We ran GAM on a (001)-oriented slab of Y2GeSb (~8 Å thick, indexed on the ordered crystal's axes) and found that its electronic density of states near the Fermi level (within about 0.2 eV) is 0.625 states/eV per atom.

We ran DFT-LDA on CaLa4N4 (space group I4/m, tetragonal) and found that its electronic density of states near the Fermi level (within about 0.2 eV) is 0.575 states/eV per atom.

When the (101) surface of Pu2Pd2In (space group P4/mbm) (3.5 Å film) is calculated with LDA+SOC (remark: not the ground state), the electronic density of states near the Fermi level (within about 0.2 eV) is 3.620 states/eV per atom, the largest single-site spin moment (m_max) is 5.114 Bohr magnetons and the maximum absolute local orbital moment is 2.778 Bohr magnetons.

When BaLaPd2P2 (11-20) (space group P-3m1, trigonal) (10.5 Å thick film) is calculated with HSE, the electronic density of states near the Fermi level (within about 0.2 eV) is 0.309 states/eV per atom.

When HfVGe (100) (space group P4/nmm, tetragonal) (3.7 Å thick film) is calculated with GGA-PBEsol, the electronic density of states near the Fermi level (within about 0.2 eV) is 1.260 states/eV per atom.

We ran r²SCAN on a (100) film of La2AgSn2 (about 8 Å thick (on the ordered crystal's own axes)) and found that its electronic density of states near the Fermi level (within about 0.2 eV) is 0.698 states/eV per atom.

We ran r²SCAN on ErFe2B2 (space group I4/mmm, tetragonal) and found that its electronic density of states near the Fermi level (within about 0.2 eV) is 1.156 states/eV per atom, its electron spin polarization in an energy window around EF is -66.54 % and its largest single-site spin moment (m_max) is 2.769 Bohr magnetons.

When a (010)-oriented slab of argentic fluoride (AgF2) (around 11 angstroms thick, outermost fluorine swapped out for bromine) is calculated with GGA-PBEsol (remark: doubtful), the electronic density of states near the Fermi level (within about 0.2 eV) is 0.584 states/eV per atom.